Computed values

crystal  space group  functional  net moment [μB per atom]
Nb3 Pd2 S4 Se2  R3m  r2SCAN  0.0